Q: What does r2SCAN give for neutral Ge_Sn (site 1 of 3) in Ba2Au3Sn4Ge in P-4m2, No. 115 (30-atom cell, from the pure elements)?
A: The formation enthalpy is 0.43 eV.

Q: What does PBEsol give for neutral V_Al in CoPtNi2Al4 in I4/mmm, No. 139 (32-atom cell, from the pure elements)?
A: The formation enthalpy is 2.23 eV.

Task: estimate the HSE06 result for a neutral Hf vacancy (next to 2 C and 4 N) in Hf2Nb2CN3 in P4/mmm (32-atom cell, from the pure elements) (remark: doubtful: it includes the strain energy of another functional's geometry).
Answer: formation enthalpy 3.15 eV

Q: What does MACE-MPA-0 (machine-learned potential) give for neutral Ni_Co in CoNi2 in Immm, No. 71 (27-atom cell, Ni-rich)?
A: The formation enthalpy is 0.01 eV.

Task: estimate the PBEsol result for neutral Ga_Ni in ScNiGa5 in P4/mmm, No. 123 (28-atom cell, from the pure elements).
Answer: formation enthalpy 2.54 eV

Q: What does PET-MAD-S 1.6 (machine-learned potential) give for a neutral Sr vacancy in Sr2AgCu3Sb4 in P-4m2 (40-atom cell, from the pure elements)?
A: The formation enthalpy is 3.57 eV.

Q: What does SevenNet-0+D3(BJ) (machine-learned potential) give for a neutral N vacancy (site 7 of 8) in YInAl6N8 in Pm (32-atom cell, from the pure elements)?
A: The formation enthalpy is 5.14 eV.

Q: What does PBEsol give for neutral V_N in LaAuN in P4/nmm, No. 129 (24-atom cell, from the pure elements)?
A: The formation enthalpy is 0.78 eV.